r2SCAN predicts that the (10-11) surface of ZrMoC2 (P63/mmc) has a surface energy of 2.8 J/m2. r2SCAN+rVV10 gives the Na3NbS4(001) surface (P-421c) a surface energy of 0.4 J/m2. r2SCAN gives the Zr4PbO2(0001) surface (P63/mmc) a surface energy of 1.1 J/m2. r2SCAN gives a (-212)-oriented surface of In7GaGe7O24(CO4) (P1) (remark: may be polar) a surface energy of 1.0 J/m2. r2SCAN gives the MnFeB(311) surface (Fmmm) a surface energy of 2.3 J/m2. r2SCAN predicts that the K8Gd8O13N3H3(10-11) surface (R-3m) has a surface energy of 0.5 J/m2. r2SCAN+U+rVV10 gives the TaVO5(30-2) surface (P21/c) a surface energy of 1.0 J/m2. r2SCAN gives the In2P3N7(021) surface (C2/c) (remark: perhaps lowered by a distortion) a surface energy of 1.0 J/m2.